Simulation summary

Compound  Case  Functional  Remark  O 1s XPS binding energy referred to the vacuum level of the surface before adsorption and calibrated to a single measured peak [eV]  O 1s binding energy shift relative to the substrate peak [eV]
(101) surface of α-cristobalite SiO<sub>2</sub> with a single-silanol density of 4.9 nm⁻²  O atom (in C3H9HfO3; bonded to C and Hf; accepting an H bond from O; one of 3 alike) of the adsorbed product of the step O-H* + Hf(OMe)4 → O-Hf(OMe)3* + MeOH, adsorbed at a surface density of 0.61 × 10¹⁴ per cm²  HSE06 ΔSCF on r²SCAN+rVV10 geometries  its lab check passed, but had no case like this; the product may have lower forms  537.19  -0.76